Compound	Space group	Case	Functional	Remark	Result
cerussite (PbCO3)	-	(010) facet, 5.2 Å film	WC	-	VBM depth below vacuum 6.42 eV
CdHfO3	C2/m	(001) facet, 7.1 Å film	DFT-PBE	-	computed VBM–CBM gap 2.68 eV
Mg5ZnO6	C2/m	(100) surface, 12.7 Å film	vdW-DF2	-	EA 1.79 eV
MoVS2Se2	P3m1	neutral S_Se defect (next to 3 Mo), 24-atom cell, from the pure elements	PET-OMat-S (machine-learned potential)	doubtful: it includes the strain energy of another functional's geometry	formation energy -0.42 eV